| compound | symmetry | method | remark | heat of formation [eV per atom] |
|---|---|---|---|---|
| NbV4Ge4 | I4/m | WC | doubtful: it includes the strain energy of another functional's geometry | 0.04 |
| CuPdCa | Imma | PET-OMat-S (machine-learned potential) | - | -0.51 |